Computed values

Task: estimate the MS2 result for Pd₂SiGe (Pmc2₁) (remark: doubtful: it includes the strain energy of another functional's geometry).
Answer: mixing energy relative to PdSi and PdGe in the Pnma structure 12.74 meV atom⁻¹